DFT results

[TASK] V_O carrying 2 extra F atoms near the amorphous Al2O3/orthorhombic Hf0.5Zr0.5O2(100) interface, 0.7 Å from interface 1 on the amorphous Al2O3 side (remark: one site in one model; a metastable level in HSE06; the glass itself may hold the carrier; the same calculation in HSE06 missed its lab check): trap level Et(+1/0) referenced to EV of orthorhombic Hf0.5Zr0.5O2 = 0.52 eV
[HSE06] Si substituting for Hf near the interface of orthorhombic-phase Hf0.5Zr0.5O2(100) on amorphous SiO2, interface 1, 4.5 Å deep in orthorhombic Hf0.5Zr0.5O2, O coordination 7 (remark: one site in one model; a metastable level; this method missed its lab check): trap level Et(0/-1) referenced to EV of orthorhombic Hf0.5Zr0.5O2 = 5.18 eV, (0/-1) transition level below the conduction band minimum of orthorhombic Hf0.5Zr0.5O2 = 0.39 eV, ε(0/-1) − E_VBM, a-SiO2 = 5.81 eV, trap level (0/-1) below EC of a-SiO2 = 1.66 eV, trap level Et(-1/-2) referenced to EV of orthorhombic Hf0.5Zr0.5O2 = 4.84 eV, (-1/-2) transition level below the conduction band minimum of orthorhombic Hf0.5Zr0.5O2 = 0.73 eV